Computed values

| Crystal | Symmetry | System | Functional | Result | measured |
|---|---|---|---|---|---|
| CeB2 | P6/mmm, hexagonal | - | DFT-r2SCAN | volume per atom 12.3 Å^3/atom | - |
| ZnGa2GeP4 | I-4 | - | r²SCAN+rVV10 | formation energy per atom -0.39 eV/atom | - |
| Th3As3Te | R3c, rhombohedral | - | DFT-r2SCAN | shear modulus μ 43 GPa; Young's modulus (Y) 112 GPa | - |
| BaMgSe2 | Pnma, orthorhombic | - | r²SCAN+rVV10 | net spin moment 0.00 Bohr magnetons per atom | - |
| CsSiCl2F3 | R3 | - | r²SCAN+rVV10 | formation energy per atom -2.73 eV/atom | - |
| LiTlIn2Se4 | R-3m, rhombohedral | - | DFT-HSE06 | theoretical minimum direct energy gap 1.78 eV; theoretical band-gap energy (incl. SOC) 0.91 eV | - |
| Sc15Zr21B4C36 | P4/mmm, tetragonal | (001) surface | DFT-r2SCAN | E_surf 1.46 J m⁻² | - |
| Li2PrAlO4 | I-42m, tetragonal | (102) surface | DFT-r2SCAN | E_surf 1.31 J m⁻² | - |
| BaMg5Ge3 | Pnma, orthorhombic | - | DFT-r2SCAN | shear modulus μ 34 GPa; Young's modulus (Y) 82 GPa | - |
| LaYRu4Si4 | P4/mmm, tetragonal | - | DFT-r2SCAN | average energy of a set of vacancies 2.98 eV | - |
| CdAs2O6 | P321 | - | r²SCAN+rVV10 | formation energy per atom -1.35 eV/atom | - |
| chalcopyrite copper aluminium diselenide | - | - | r²SCAN+rVV10 | incompressibility 75 GPa | bulk modulus 84 GPa (chalcopyrite) |